First-principles data

Au on Si's site next to C on Si's site in diamond cubic Si in Fd-3m (charge -1, spin 1, about C3v symmetry, nucleus: Au with 1 C at 2.26 Å and 3 Si at 2.46 to 2.47 Å, part of the defect and with the most spin) was studied in r2SCAN on HSE06 geometries, where its net spin on the atom (in its Voronoi cell) equals 0.358 electrons.